Calculated properties

PBE0-D3(BJ)//ωB97X-D3(BJ) run on dissociative electron attachment to gas-phase TiF4(OH2) producing TiF4⁻ and H2O (remark: not checked against measurements) finished: thermodynamic threshold energy at 0 K = -1.13 eV
r2SCAN meta-GGA run on Ir (iridium) (Fm-3m), H-O pair, with H interstitial and O substituting off-center for Ir,, pair at 5.18 Å in a cell of 108 lattice sites, no bridging host atoms, 6 Ir in the first shell of H, 3 in that of O finished: change in relaxation volume upon pair formation = -0.1 Å3, maximum host-atom displacement = 0.10 angstrom, Bader charge on H = 0.01 e, d_min(H-Ir) = 1.92 angstrom, Bader charge on O = -0.79 e, d_min(O-Ir) = 2.00 angstrom
rev-vdW-DF2//r²SCAN+rVV10 run on amorphous SiO2 with 4.1 OH per 100 Å² of surface, (ethylcyclopentadienyl)(pyrrolyl)ruthenium adsorbed on a full inhibitor layer of bis(dimethylamino)dimethylsilane (bound by SiMe2(NMe2)2 + H* → SiC4H12N* + C2H7N; 2.1 per nm²), less one molecule per cell,, simulation cell cross-section 1.45 nm² (remark: not checked against measurements; one patch of a glass that a learned potential made; the reference layer relaxed to a lower form; the slab has a lower form) finished: non-dissociative adsorption energy (negative if bound) = -1.01 eV
ωB97M-V//ωB97X-D3(BJ) run on H atom elimination from SnH(NH2)3 upon gas-phase electron capture to leave the Sn(NH2)3⁻ anion (remark: not checked against measurements) finished: thermodynamic threshold energy at 0 K = 0.98 eV
r²SCAN + T-matrix and Boltzmann transport run on InAs (indium arsenide), Be at the In position, 1×10²⁰ cm⁻³ of defects in the -1 charge state, neglecting phonon-carrier scattering (remark: this method missed its lab check on dopants that give free carriers; the host's gap nearly or wholly closes in this functional) finished: κL (300 K, defect mass perturbation only) = 18.7 W m⁻¹ K⁻¹
HSE06 hybrid DFT run on diamond (carbon), nitrogen–vacancy centre, charge -1, spin 1, about C3v symmetry, nucleus: N with 3 C at 1.47 Å, part of the defect, 2.74 Å from the atom with the most spin finished: ¹⁴N isotropic hyperfine coupling constant = -2.74 MHz, nitrogen-14 anisotropic hyperfine parameter (A∥ − a)/2 = 0.11 MHz, e²Qq/h (¹⁴N) = -7.32 MHz, EFG asymmetry parameter η = 0.00, Voronoi atomic spin population ρ = 0.009 electrons, integrated s spin density inside the atomic PAW sphere = -0.002 electrons
ωB97M-V//ωB97X-D3(BJ) run on gaseous WCp(CO), name: carbonyl(cyclopentadienyl)tungsten (remark: a ground state's spin is unsure; spin-contaminated; the ion may have a lower form) finished: W(5d) character of the attached electron's orbital at the anion's equilibrium geometry = 75 %, W(6s) character of the attached electron's orbital at the anion's equilibrium geometry = 16 %, C(2p) character of the attached electron's orbital at the anion's equilibrium geometry = 7 %, RMS radius of the excess-electron orbital in the relaxed anion = 1.6 angstrom
detailed balance with unit sticking on rev-vdW-DF2 run on ZrBr4 adsorbed on Si-terminated ZrSi2(021) (axes c < a < b) (remark: this method missed its lab check on binding energies) finished: base-10 logarithm of the desorption rate constant in s⁻¹ at 200 °C = -0.2, base-10 logarithm of the desorption rate constant in s⁻¹ at 300 °C = 2.9, base-10 logarithm of the desorption rate constant in s⁻¹ at 400 °C = 5.0
r2SCAN meta-GGA run on Ge dangling bond with two Ge back bonds and one O back bond near the Ge(001)/Al2O3 interface after Cl addition, at a depth of 0.8 Å in Ge, measured from interface 1 between its upper (001) face and Al2O3 (remark: one site in one model; the site was built around H, so may be tight; a lower structure may be missing; not checked against measurements) finished: energy released on binding a free Cl atom, with the defect in charge state 0 both before and after = 3.38 eV, Cl binding energy with respect to the isolated atom, Fermi energy at the valence-band edge of Ge (positive if binding is favourable) = 3.28 eV, BE relative to gas-phase atomic Cl (EF = (EC + EV)/2 of Ge, positive = favorable binding) = 3.15 eV, binding energy Eb with respect to a free Cl atom (EF at the Ge CBM, Eb > 0 if bound) = 3.02 eV
DD-RSH-CAM run on ferroelectric LiTaO3 (R3c), interstitial Cl (remark: a lower state may be missing; the guest may have taken a host atom's site; this method missed its lab check) finished: (3+/+) thermodynamic transition level above the valence band edge = 2.64 eV, (3+/+) thermodynamic transition level below the conduction band edge = 3.98 eV, (+/-) thermodynamic transition level above the valence band edge = 3.48 eV, (+/-) thermodynamic transition level below the conduction band edge = 3.14 eV
r2SCAN meta-GGA run on layered hexagonal (held flat) GaN with Ca on 25% of the cation sites and Zr on 25% of the cation sites, stress-free, one quasi-random Ga24Ca12Zr12N48 cell (remark: not checked against measurements) finished: unit-cell edge length a = 3.613 angstrom, unit-cell dimension along the c axis = 4.731 angstrom
PBE0-D3(BJ)//ωB97X-D3(BJ) run on electron-attachment-induced cleavage of vapor-phase BF2I into neutral BF2 and the atomic iodine anion (remark: not checked against measurements) finished: thermodynamic threshold energy at 0 K = 0.54 eV
DD-PBE0 on HSE06 geometries run on monoclinic hafnia, O vacancy adjacent to La at the Hf position, charge -2, spin 1/2, on the O site with 3 Hf at a mean 2.08 Å, about C1 symmetry, nucleus: Hf with 7 O at 2.10 to 2.24 Å, 3.27 Å from the atom with the most spin finished: Voronoi atomic spin population ρ = 0.121 electrons
harmonic transition-state theory on r²SCAN+rVV10//rev-vdW-DF2 run on bond-breaking step that turns adsorbed CH3CH(CH3)CH3 into adsorbed CH3CH(CH2)CH3 plus hydrogen adatom on Al/Ir-terminated IrAl(110) (remark: the same calculation in rev-vdW-DF2 missed its lab check on barriers) finished: log₁₀ of the forward rate constant kf (s⁻¹) at 200 °C = 5.8, log₁₀ of the forward rate constant kf (s⁻¹) at 300 °C = 7.0, log₁₀ of the forward rate constant kf (s⁻¹) at 400 °C = 7.8, log10 of the backward rate constant in site⁻¹ s⁻¹ at 300 °C and unit coverages = 6.4, log10 of the reactive sticking coefficient at 300 °C = -3.6
harmonic transition-state theory on optB88-vdW//rev-vdW-DF2 run on reaction Ti(N(CH3)2)2Cl2* → Ti(N(CH3)2)2Cl* + Cl* on N/Ti-terminated TiN(100) (remark: the same calculation in rev-vdW-DF2 missed its lab check on barriers) finished: log₁₀ of the forward rate constant kf (s⁻¹) at 200 °C = 1.9, log₁₀ of the forward rate constant kf (s⁻¹) at 300 °C = 3.9, log₁₀ of the forward rate constant kf (s⁻¹) at 400 °C = 5.4, log10 of the backward rate constant in site⁻¹ s⁻¹ at 300 °C and unit coverages = 10.1, log10 of the reactive sticking coefficient at 300 °C = 0.0
ωB97M-V/SMD//B3LYP-D4 with no outer waters run on aqueous [MoOF(OH)2(H2O)2] complex, spin doublet, distorted octahedral coordination finished: E_HOMO = -8.904 eV, energy of the lowest unoccupied molecular orbital (which may be diffuse) = 0.160 eV, continuum solvation energy = -158.9 kJ mol⁻¹, electric dipole moment (μ) = 11.26 D